First-principles data

Task: estimate the r²SCAN result for Ti₄Fe₃CoSb₄ (P4̄3m).
Answer: atomic volume 17.6 Å³ per atom